Computed values

DFT (r2SCAN) predicts that Na6Cu9(PO4)8 in P-1 has a ΔHf of -1.9 eV/atom.
DFT (r2SCAN) gives CaFeZn2H8 in P-3 a ΔHf of -0.2 eV/atom.